Computed values

CdHgTe2 (space group P3m1), (11-20) surface, 9.2 Å film by DFT-PBEsol => ionisation energy 5.22 eV
hexagonal lanthanum praseodymium zinc silicide LaPrZn6Si4 (space group No. 191) by DFT-PBEsol => formation energy from the elements -0.20 eV/atom